Simulation summary

crystal; method; remark; nearest-neighbour distance to N at the saddle point for the most facile hop [Å]; adatom height at the transition state of the easiest hop, relative to the clean surface's outermost atom [Å]; Bader charge at the saddle point of the lowest-barrier hop [e]; magnitude of the adatom's Hirshfeld spin moment at the transition state of the lowest-barrier hop [μB]
single B adatom on clean tetragonal W2N(001) (β-Mo2N structure); rev-vdW-DF2; the surface is metastable, as it has a lower form; 2.05; 1.22; -0.34; 0.00
Ir/β-Mo2N(001) (single adatom, clean surface); rev-vdW-DF2; -; 1.96; 1.44; -0.40; 0.00